Computed values

crystal; symmetry; method; result
Sr₂ZnSi₃; Fmmm, No. 69; r2SCAN; "reflectance (450 nm) 45 %; reflectance (550 nm) 31 %; reflectance (633 nm) 27 %; reflectance (650 nm) 27 %"
KLiY2Se4; Cmcm; r2SCAN+rVV10 shifted to the HSE06 gap; "refractive index at long wavelengths 2.36; electronic permittivity 5.58; refractive index at 589 nm 2.53; birefringence at long wavelengths 0.048; birefringence at 589 nm 0.071; onset of direct absorption at 1 per μm 2.78 eV"
Cs₂BaHgSb₂; Pmc2₁, No. 26; r2SCAN+rVV10; "electrons per atom (filled shells, Cs 5p) 6.0; band centre from the valence band top (filled shells, Cs 5p) -10.28 eV; electrons per atom (filled shells, Ba 5p) 6.0; band centre from the valence band top (filled shells, Ba 5p) -13.71 eV; electrons per atom (filled shells, Hg 5d) 9.9; band centre from the valence band top (filled shells, Hg 5d) -7.30 eV"
Zr₂Pd₂Bi; P4/mbm, No. 127; r2SCAN; formation energy -0.57 eV per atom